DFT results

At the DFT-PBEsol level, Hg4MgS5 (No. 119) shows a lowest optical-branch frequency at the BZ center (negative for an imaginary mode) of 23.87 1/cm.